Simulation summary

crystal	symmetry	system	method	remark	result
second transition state in the aqueous oxidation of the Ge-H bond of GeH(GeH3)F-H (a cluster model of germanium) by H2O2	-	3 further explicit waters, etchant at 1 mol/L, multistep oxidation; at this point: H-O forms, Ge-H breaks and O-O breaks	ωB97M-V/SMD//B3LYP-D4	probably too high, as this functional overestimates saddles with a long O-O bond	Ge-H WBO (bond to leaving group) 0.66; net atomic charge of the germanium centre from intrinsic atomic orbitals 0.83 e; IAO charge on the leaving H -0.04 e
thermally activated (plasma-free) ALD of NiSi on NiSi(111) exposing both Ni and Si, half-cycles in the order NiCl₂, Si₃H₈	-	doses: 10 Pa for 2 s then 100 Pa for 10 s, with 5 s purges	a mean-field microkinetic model on optB88-vdW//rev-vdW-DF2 (worse than guessing on published processes)	this model missed its lab check; growth from the precursor alone may be false; some by-products' volatility is assumed; self-limited growth, off the film's composition, with solid NiCl2 favoured; not yet steady	net Ni GPC at 100 °C 0.20 atoms/nm²; net Si GPC at 100 °C 0.030 atoms/nm²
BaAu₂	P6/mmm, No. 191	r2SCAN-relaxed structure	DFT (PBEsol)	-	(ρ₀λ)_a, constant mean free path 19.9 ×10⁻¹⁶ Ω m²; c-axis ρ₀λ figure of merit in the constant-mean-free-path approximation 36.7 ×10⁻¹⁶ Ω m²; ρλ product (constant mean free path, from the direction-averaged conductivity) 23.5 ×10⁻¹⁶ Ω m²
pseudomorphic Os on Cu(111)	-	3 monolayers	r2SCAN+rVV10	-	electron work function 5.51 eV; min. distance, first deposited layer to substrate copper atoms 2.68 Å; average Bader charge of the first-layer atoms -0.08 e; layer-resolved Hirshfeld spin moment per atom of the top layer, absolute value 0.00 μ_B; top-layer d-band centroid relative to the Fermi energy -2.10 eV
gaseous AlEt2Cl	-	name: chlorodiethylaluminium	PBE0-D3(BJ)//ωB97X-D3(BJ)	not checked against measurements	adiabatic electron affinity (AEA) 0.49 eV; VDE of the anion 1.38 eV
single gas-phase pair of neutral Ga and W atoms	-	b = 0 trajectory on the lowest electronic state found, as a function of relative translational energy	scalar-relativistic LDA	not checked against measurements	minimum interatomic separation R_min in a collision at 300 eV 0.879 Å; minimum interatomic separation R_min in a collision at 1000 eV 0.659 Å; minimum interatomic separation R_min in a collision at 3000 eV 0.4846 Å
Ru	P6₃/mmc, No. 194	slip by 1/3[-12-10] on (10-10), 2% biaxial compressive strain in the plane	PBEsol on r2SCAN geometries	not checked against measurements	γ_usf with in-plane atomic positions held fixed and relaxation along the plane normal 1095 mJ/m²
single gas-phase pair of neutral Ne and Tc atoms	-	lowest electronic state found, unrestricted calculation	scalar-relativistic r2SCAN	-	net number of unpaired electrons at 0.2 Å 3; net number of unpaired electrons at 0.25 Å 3; net number of unpaired electrons at 0.3 Å 3; net number of unpaired electrons at 0.35 Å 3; net number of unpaired electrons at 0.4 Å 3; net number of unpaired electrons at 0.45 Å 3
gaseous ethyldimethylamine (NEtMe2)	-	N atom (bonded to 3 C), isolated molecule	r2SCAN ΔSCF on r2SCAN+rVV10 geometries	-	N 1s photoelectron peak position on a vacuum-referenced binding-energy scale calibrated with one experimental line 404.56 eV; N 1s CLS relative to N coordinated to 3 H in an isolated NH₃ molecule -0.96 eV; initial-state term of ΔE_B(N 1s) relative to N attached to 3 H in NH₃ gas 0.40 eV; final-state component ΔE_final of the N 1s shift from N bonded to 3 H in NH₃ gas -1.36 eV
non-crystalline In–Ga–Zn oxide with [In]:[Ga]:[Zn] = 2:1:2	-	In atom (bonded to 6 O at 2.13 to 2.36 Å), defect-free quenched configuration #2	HSE06 on r2SCAN geometries	such values missed their lab check, which had only other elements; a learned potential made the glass	indium-115 quadrupolar coupling C_Q 160 MHz
isolated slab of 9 cation layers cleaved from bulk rutile TiO₂ (P42/mnm) along the (001) plane	-	clean surface	r2SCAN+rVV10	not checked against measurements	surface energy γ (mean of both faces) 1.83 J/m^2; magnitude of the vacuum potential step across the slab 0.00 eV
tetragonal (P42/nmc) ZrO2 with Mg on 3.12% of the cation sites and compensating vacancies on 1.56% of the O sites	-	clamped to the polar phase's (001) plane at -1% biaxial strain, in its own lowest orientation, one quasi-random Zr31MgO63 cell	DFT (r2SCAN)	not checked against measurements	orientationally averaged ε_∞ 5.00
the gas-phase dissociative ionization e⁻ + MoO2(Me-amd) → MoO2 + Me-amd⁺ (rearranged) + 2 e⁻	-	Me-amd: N,N'-dimethylacetamidinato	ωB97M-V//ωB97X-D3(BJ)	not checked against measurements	reaction threshold energy from thermochemistry at 0 K 13.26 eV
clean Ir(111)	-	Cl atom (bonded to 3 Ir of the surface; one of 2 alike) of reacted PCl3 (split into ClP (on Ir) and 2 × Cl (on Ir)), surface coverage 0.98 nm⁻²	RPBE ΔSCF on r2SCAN+rVV10 geometries	its lab check passed, but had no case like this; other products may be lower	binding energy E_b of the chlorine 2p3/2 level with respect to the Fermi energy after calibration to one experimental line 198.71 eV
alpha-quartz SiO₂	P3₂21, No. 154	antimony substituting for silicon, lowest-energy structure taken separately for each charge	DFT (r2SCAN)	the supercell may bias an open shell's anisotropy; not checked against measurements	algebraically smallest eigenvalue of P_ij, the elastic dipole tensor, in the 0 charge state (positive if the crystal expands) -0.6 eV; P_2 (q = 0), elastic dipole tensor eigenvalue with P_1 ≤ P_2 ≤ P_3 (positive for expansion) 2.9 eV; elastic dipole tensor, max. principal value (q = 0, > 0 for expansion) 9.8 eV
MgO	Fm3̄m, No. 225	(211) slab, 15.4 Å slab relaxed with 1×1 in-plane periodicity, cleavage between atomic layers 0.86 Å apart, Mg and O exposed on both faces, at the outermost Mg site	DFT (r2SCAN)	-	atomic displacement along the outward surface normal from the bulk-truncated position 0.35 Å; lateral displacement relative to the bulk-terminated position 1.87 Å; net Bader charge 1.59 e; closest Mg-O contact 1.876 Å
single gas-phase pair of neutral Ga and Rh atoms	-	energies in the center-of-mass system, classical scattering by the repulsive branch of the lowest state identified	scalar-relativistic PBE0	not checked against measurements	diffusion cross-section Q⁽¹⁾ at E = 100 eV 4.26 Å²; diffusion cross-section Q⁽¹⁾ at E = 300 eV 2.70 Å²; diffusion cross-section Q⁽¹⁾ at E = 1000 eV 1.47 Å²; diffusion cross-section Q⁽¹⁾ at E = 3000 eV 0.797 Å²
non-crystalline In–Ga–Zn oxide with [In]:[Ga]:[Zn] = 1:4:1	-	In atom (with a share of the trapped electrons; neighbours O at 2.10, 2.13 and 2.59 Å; nearest metal In at 2.88 Å; 2.77 Å from the defect) at interstitial H (charge -1; as a hydroxyl; nearest metals Ga at 2.6 Å, In at 2.7 Å, In at 2.8 Å, In at 2.9 Å and Zn at 2.9 Å)	HSE06 ΔSCF on r2SCAN geometries	not checked against measurements; a learned potential made the glass; metals trap two of the electrons, and in HSE06 such forms are almost never as stable as charge +1; includes a lasting rearrangement of the glass; without the cell's charged background, about 0.2 eV higher per unit of positive charge	In 3d chemical shift in binding energy, referenced to the average of all In sites in the defect-free film -0.33 eV
LaF₃(0001) facet	-	reaction LaBr* + F* + HBr(g) → LaBr2* + HF(g) at a top La atom (originally bonded to 9 F), 1.33 nm^2 surface supercell	rev-vdW-DF2//r2SCAN+rVV10	not checked against measurements	reaction energy of the ligand's uptake -0.13 eV
amorphous In-Ga-Zn oxide (In:Ga:Zn = 5:1:6)	-	O atom (bonded to 1 In and 3 Zn; 3.33 Å from the defect) at an O vacancy holding one H (charge -1; as H on metal; the missing O was bonded to 1 In, 1 Ga and 1 Zn; nearest metals Ga at 1.6 Å, In at 2.2 Å, Zn at 2.9 Å, In at 3.3 Å and In at 3.5 Å)	HSE06 on r2SCAN geometries	such values missed their lab check; a learned potential made the glass; it may ionize in a larger cell; metals trap two of the electrons, and in HSE06 such forms are almost never as stable as charge +1	¹⁷O QCC (C_Q) -1.59 MHz
the gas-phase dissociative electron attachment e⁻ + RuI → Ru⁻ + I	-	-	r2SCAN-D4//ωB97X-D3(BJ)	not checked against measurements; includes a large, rough spin-orbit shift; an atom's spin-orbit lowering may be too small	reaction threshold energy from thermochemistry at 0 K 1.82 eV
gas-phase electron-impact dissociative ionization e + AlI₃ → AlI₂⁺ + I + 2e	-	-	r2SCAN-D4//ωB97X-D3(BJ)	not checked against measurements	reaction threshold energy from thermochemistry at 0 K 10.54 eV
gas-phase reaction CH2CCHC(CH2)OH → CH2CCCCH2 + H2O	-	-	transition-state theory on CCSD(T)//PBE0-D3(BJ) with Lindemann falloff	the same calculation in ωB97M-V missed its lab check on main-group rates	log10 of the rate coefficient in s⁻¹ at 300 °C with N₂ as bath gas at 100 Pa -16.2
the gas-phase ligand exchange SnCl4 + Si2H6 → SnHCl3 + SiH3SiH2Cl	-	-	PBE0-D3(BJ)//ωB97X-D3(BJ)	not checked against measurements	enthalpy of activation at 298 K (singlet pathway, from separated reactants) 111.7 kJ mol⁻¹